Br3Cd2Cl3 (C2)
functional: DFT-PBEsol
mean distance from Br to its 2 nearest neighbours: 2.526 Å
mean distance from Cl to its 2 nearest neighbours: 2.456 Å